DFT results

fcc Fe (Fm-3m, #225), under uniaxial strain of -0.5% in the [110] direction; r2SCAN (remark: doubtful: the cells may be in different spin or electronic states, so their differences needn't come from the stated change); shortest distance from Fe to its first shell of neighbours: 2.448 Å
Fe10CoPd (C2/m); r2SCAN; shortest distance from Fe to its first shell of neighbours: 2.440 Å; longest distance from Fe to its first shell of neighbours: 2.976 Å
Al2Fe7 (P-3m1, #164), under 10 GPa; PBEsol (remark: doubtful); shortest distance from Fe to its first shell of neighbours: 2.303 Å
Fe2Sr2NaN3 (C2/c, #15); r2SCAN; shortest distance from Fe to its first shell of neighbours: 1.864 Å; longest distance from Fe to its first shell of neighbours: 1.934 Å